Computed values

1. gas-phase bond fission of RuBr$_{2}$(CO)$_{4}$ yielding RuBr(CO)$_{4}$ + Br: PBE0-D3(BJ)//ωB97X-D3(BJ) (remark: not checked against measurements) bond dissociation energy at 0 K 2.61 eV